At the SevenNet-0 (machine-learned potential) level, Sc5RuAl4 (space group P4/mmm) (remark: without LO-TO splitting) shows a highest phonon wavenumber at q = 0 (without LO–TO splitting) of 225 cm^-1.

According to r²SCAN, Sb substituting for Ni in La2NiRuO6 (space group P21/c) (1 in 4) (remark: doubtful) has a substitution energy of 0.85 eV.

At the HSE level, In3Al2N2P3 (space group Imm2) shows an E_f of -0.29 eV atom⁻¹.

At the M06-SX level, the Zn_Fe defect in Sr2FeNbO6 (space group Fm-3m) (1 in 4) (remark: not the ground state) shows a calculated largest energy gap near the Fermi level of 2.746 eV, a calculated energy gap between occupied and unoccupied states of 0.000 eV, a M_tot per cell of 14 Bohr magnetons and a highest spin magnetic moment among all atomic sites of 4.192 Bohr magnetons. As measured, undoped Sr2FeNbO6 (cubic double perovskite, Fm-3m) has a band gap of 2.06 eV.

According to HSE, the Pb_S defect in orthorhombic InS (1 in 16) (remark: doubtful) has a calculated largest energy gap near the Fermi level of 0.587 eV. Measurements on undoped InS (orthorhombic, Pnnm) find a band gap of 1.9 eV.

According to r²SCAN, the Al_Co^{0} defect (next to 7 Al and 1 Ti) in TiCo6Al5 (space group Cmmm) (36-atom cell, from the pure elements) (remark: doubtful: the cells may be in different spin or electronic states, so their differences needn't come from the stated change) has a ΔEf of 0.75 eV.

According to r²SCAN, the (110) surface of PtPd3Au2 (space group P4/mmm) (11.9 Å film) has a WF of 5.29 eV.

According to GGA-PBEsol, Te substituting for P (next to 1 Al and 3 In) in InAl3P2As2 (space group P3m1) (1 in 18) has a substitution energy of 1.30 eV.

According to SevenNet-0 (machine-learned potential), the O_P defect (next to 4 In) in In2Ga5P3Sb4 (space group Cm) (1 in 9) has a substitution energy of -1.23 eV.

According to HSEsol, Hf4ZnInN2 (space group P-6m2) has a density of states within about 0.4 eV of the Fermi energy of 0.260 states/eV per atom.

At the r²SCAN+rVV10 level, a sheet of CdMn2Br6 (space group C2/m) (2 layers) shows an energy of cleavage of 0.21 J m-2.

According to r²SCAN, the (11-20) surface of PdNiCuIn2 (space group P3m1) (6.4 Å film) has a WF of 4.47 eV.

According to r²SCAN+SOC, the Sb_Ag defect (site 1 of 2) in 4H-Ag (1 in 36) (remark: doubtful) has a substitution energy of 0.12 eV.

At the r²SCAN+SOC level, the (010) surface of HfRhAl (space group Pnma) (8.5 Å film) shows a density of states within about 0.2 eV of the Fermi energy of 0.527 states/eV per atom.

According to PET-MAD-S 1.6+D3(BJ) (machine-learned potential), ordered ReS0.5Se1.5 (space group P-1) has a volume of 20.4 Å^3/atom.

At the HSE level, the NbW2Mo4(110) surface (space group Fmmm) (5.1 Å film) (remark: doubtful: it includes the strain energy of another functional's geometry) shows a γ_surf of 3.37 J m-2.

At the GGA-PBEsol level, the Ba3LaO4(110) surface (space group Pmn21) (11.5 Å film) shows a WF of 2.13 eV.

At the r²SCAN level, the CaAuAs(11-20) surface (space group P63mc) (6.6 Å film) shows an electron affinity of 3.22 eV.

At the GGA-PBEsol level, Au substituting for Hg in Cd3HgSe4 (space group Pmn21) (1 in 4) shows a calculated energy gap between occupied and unoccupied states of 0.000 eV.

At the r²SCAN+SOC level, the Ca3Y(001) surface (space group P4/nmm) (21.5 Å film) (remark: doubtful: it includes the strain energy of another functional's geometry) shows a γ_surf of 0.50 J m-2.

At the HSE level, In substituting for Ir in MoIr3 (space group P63/mmc) (1 in 18) shows a density of states within about 0.4 eV of the Fermi energy of 0.501 states/eV per atom.

According to r²SCAN, the Cu_Rh^{0} defect (next to 6 Al and 2 Cu) in Rh6CuAl5 (space group C2/m) (36-atom cell, from the pure elements) has a ΔEf of 1.36 eV.

According to r²SCAN+SOC, the Y2AuAg3(110) surface (space group P4mm) (5.2 Å film) has a calculated Eg of 0.00 eV.

According to GGA-PBEsol, the CsCrTe2(11-20) surface (space group R-3m) (6.2 Å film) has a γ_surf of 0.37 J m-2.

At the MS2 level, VGe2 (space group Fmmm) shows a density of states within about 0.4 eV of the Fermi energy of 0.469 states/eV per atom.

At the HSE level, In5GaN6 (space group Cm) shows a calculated largest energy gap near the Fermi level of 0.910 eV and a calculated energy gap between occupied and unoccupied states of 0.910 eV.

At the r²SCAN level, a neutral Xe interstitial in RbBeI3 (space group C2/m) (30-atom cell) shows a maximum host-atom displacement of 1.636 angstrom.

According to N12-SX, the (010) surface of Cs2SiH2F4 (space group C2/m) (8.8 Å film) has a calculated Eg (direct) of 5.085 eV.

According to SevenNet-l3i5 (machine-learned potential), the Ti3TaSn2(10-10) surface (space group P-3m1) (8.1 Å film) has a γ_surf of 1.31 J m-2.

At the LDA level, the Pd2NiSn4(10-11) surface (space group R-3m) (14.4 Å film) shows a WF of 4.43 eV.

At the rev-vdW-DF2 level, SnGeO3 (space group R-3) (remark: doubtful: two programs disagree under rev-vdW-DF2) shows a mixing enthalpy with respect to R-3 Sn2O3 and R-3 Ge2O3 of 81.45 meV per atom.

According to r²SCAN, the Ni_Pd defect (site 3 of 3) in Pd5Au2Cu (space group Pbam) (1 in 20) (remark: doubtful) has a M_tot per cell of 1.717 Bohr magnetons.